Computed values

formula	symmetry	functional	formation energy per atom [eV per atom]
Fe2Co2Pd4As3P	Fmm2	HSE06	-0.15